[PBEsol] monoclinic AgAl in Pm, Zn_Al (site 2 of 4), 1 in 16: substitution energy = 0.1 eV
[PET-OMat-S (machine-learned potential)] ThCr2Si2 in I4/mmm, Ta substituting for Th, 1 in 5: substitution energy = 2.4 eV
[vdW-DF] hexagonal NbWS2Se2 in P-6m2, Te_Se, 1 in 8 (remark: doubtful: it includes the strain energy of another functional's geometry): substitution energy = 0.9 eV
[PET-MAD-S 1.6 (machine-learned potential)] GaAlAs2 in P1, Se substituting for As (site 4 of 4), 1 in 16: substitution energy = -0.3 eV
[r2SCAN] orthorhombic CoNi2Si6 in Immm, As_Si (next to 2 Co and 2 Ni), 1 in 24: substitution energy = 1.2 eV
[r2SCAN] trigonal ThNiIn in P31m, Al_In, 1 in 9: substitution energy = -0.2 eV
[LDA] galena (PbS), Se_S, 1 in 16 (remark: doubtful: it includes the strain energy of another functional's geometry): substitution energy = 0.2 eV
[BLYP] PbSnSSe in R3m, Bi substituting for Sn, 1 in 7 (remark: doubtful: it includes the strain energy of another functional's geometry): substitution energy = 0.9 eV